DFT results

Task: estimate the GGA-PBEsol result for iron on the aluminum site in YAP (YAlO$_3$) (substituted fraction x = 1/8) (remark: doubtful: two programs disagree under PBEsol).
Answer: substitution energy 5.14 eV

Task: estimate the rVV10 result for zirconium on the hafnium site (site 3 of 4) in Hf$_4$SnS$_7$Se$_3$ [No. 156] (substituted fraction x = 1/12).
Answer: substitution energy -0.04 eV

Q: What does LDA give for arsenic on the silicon site (next to 6 Co, 1 Fe and 6 Si) in FeCo$_3$Si$_4$ [No. 146] (substituted fraction x = 1/16) (remark: doubtful: it includes the strain energy of another functional's geometry)?
A: The substitution energy is 1.35 eV.

Q: What does r2SCAN+D3(BJ) give for calcium on the bismuth site (site 2 of 2) in Bi$_3$Se$_4$ [No. 166] (substituted fraction x = 1/12)?
A: The substitution energy is -4.05 eV.

Q: What does GGA-PBEsol give for Cd substituting for Ga in GeGa2O4 [Ama2] (1 in 12)?
A: The substitution energy is 2.70 eV.

Task: estimate the PET-OMAD-S (machine-learned potential) result for lithium on the titanium site in B11 TiAu (substituted fraction x = 1/16).
Answer: substitution energy 1.11 eV

Task: estimate the mBEEF result for antimony on the tellurium site (site 2 of 2) in Cd$_7$S$_2$Se$_3$Te$_2$ [No. 8] (substituted fraction x = 1/6) (remark: doubtful: it includes the strain energy of another functional's geometry).
Answer: substitution energy 1.59 eV

Task: estimate the HSE result for titanium on the scandium site in Mg$_2$ScTaO$_6$ [No. 146] (substituted fraction x = 1/4) (remark: doubtful: it includes the strain energy of another functional's geometry).
Answer: substitution energy 1.81 eV